Formula	Space group	System	Method	Remark	Work function Φ [eV]
(11-20) Ag1 In3 surface	P-6m2	slab thickness = 4.8 Å	SCAN+rVV10	-	4.30
B2 Co2 Gd1	-	slab model of the (101) surface, around 10 angstroms thick, outermost cobalt swapped out for platinum	DFT (r2SCAN)	-	5.23
Co1 Rh2 Te4	-	slab model of the (001) surface, with a thickness of about 12 Å, orientation given in the ordered crystal's own axes	DFT (r2SCAN)	doubtful	4.71
MgCu2Zn4	R-3m	(10-11) surface, 10.8 Å film	DFT (r2SCAN)	doubtful: the cells may differ in a second way, such as a distortion that only some of them made, so their differences needn't come from the stated change	4.24
(100) Mg1 Pd1 Sr1 surface	Pnma	slab thickness = 15.0 Å	optB88-vdW	-	3.82
Nb2 S8 Sn1 Ti1	Cm	two-dimensional crystal, 1 layer thick	optPBE-vdW	-	5.96
(110) Ag1 Ni2 Si1 surface	P4/mmm	slab thickness = 3.9 Å	hybrid DFT (HSE06)	-	4.49
AuAgIn4	P4/mmm	(101) surface, 11.3 Å film	DFT (r2SCAN)	-	4.12